Crystal & Symmetry & System & Method & Energy per atom referenced to the R3-ordered phase with 70% unlike pairs [meV per atom] \\
\hline
Li2TaNbO6 & R3 & R3 order with 40% unlike pairs & MACE-MPA-0 (machine-learned potential) & 108.8 \\